Lu2SnTe in I-42d, No. 122 by HISS+SOC => computed band gap 0.9 eV
Ga4Se3S in Cm, sheet, 2 layers by HSE06@PBE => computed band gap 2.5 eV
(101) BaTiPt surface in P4/nmm, No. 129, 11.6 Å film by HSE => computed band gap 0.0 eV
CuIn2AsS2 in I-4m2, (100) surface, 4.1 Å film by HSE12 => computed band gap 2.1 eV
Pt3CuAl2 in P4/mmm, No. 123 by HSE => computed band gap 0.0 eV
NaBaBO3 in C2/m, No. 12 by GW (G0W0 from r2SCAN) => computed band gap 6.2 eV
Pb2SnS3 in Pmmn, (010) surface, 6.2 Å film by DFT-LDA => computed band gap 0.6 eV
(001) TlTaSe3 surface in Pnma, No. 62, 22.1 Å film by HISS => computed band gap 1.2 eV
TaSe2H in R3m, No. 160, sheet, 3 layers by HSE12s => computed band gap 2.5 eV
Pt5GeP in P4/mmm by HSEsol => computed band gap 0.0 eV
(100) Ba3Sn2 surface in P4_32_12, No. 96, 13.1 Å film by PBEsol+D3(BJ) => computed band gap 0.0 eV
La2BiTe in I41/amd, (001) surface, 9.7 Å film by optPBE-vdW => computed band gap 0.0 eV
(110) V4CrMn surface in P4/mmm, No. 123, 8.1 Å film by GGA-PBEsol => computed band gap 0.0 eV
(11-20) CrRu3 surface in P-6m2, No. 187, 4.0 Å film by HSE => computed band gap 0.0 eV
(100) Pb4CdTe5 surface in C2/m, No. 12, 11.6 Å film by HISS => computed band gap 0.9 eV
NbMo2SSe5 in Cm, No. 8, sheet, 2 layers by r2SCAN+D3(BJ) => computed band gap 0.0 eV